| Crystal | Symmetry | System | Method | Remark | Result |
|---|---|---|---|---|---|
| AgBC$_4$N$_4$ | P-43m | ruthenium substituting for silver, 1 out of 4 | AM05 | - | M$_{tot}$ per cell 3 μB; maximum site-projected spin moment 2.232 μB |
| Ru$_2$Co$_3$ | - | (100)-cut slab, thickness ≈ 11 Å, indexed as {211} in the underlying cubic cell, Cu substituted for the outermost Ru | r2SCAN | - | calculated electronic band gap 0.00 eV |
| ordered Hf$_{0.5}$Zr$_{1.25}$Ti$_{0.25}$CN | C2/m | - | HSE06 | doubtful: it includes the strain energy of another functional's geometry | mixing energy relative to HfTi$_3$C$_2$N$_2$ and HfZr$_3$C$_2$N$_2$ in the R-3m structure 26.20 meV atom⁻¹ |
| (100)-oriented Hf$_2$NiZnN surface | P4/nmm | film 8.5 angstroms in thickness | SevenNet-0 (machine-learned potential) | - | surface energy per unit area 1.19 J/m^2 |
| Mg$_2$CuNiGe$_2$ | Ibam | - | MACE-MPA-0 (machine-learned potential) | - | min. optical phonon freq. at Γ (imag. as negative) 70.85 cm-1 |
| Sc$_2$SiSe | Cmcm | - | SevenNet-0 (machine-learned potential) | - | V/N 19.6 Å³/atom |
| HfZr$_2$Pt$_4$Sb$_4$ | I-42m | neutral zirconium vacancy, relative to the pure elements, supercell of 33 atoms | PBEsol | - | formation energy 4.25 eV |
| La$_2$Ni$_3$ZnSi$_4$ | P-4m2 | neutral silicon on the nickel site (4-fold site), relative to the pure elements, supercell of 30 atoms | MACE-MPA-0 (machine-learned potential) | - | formation energy 0.65 eV |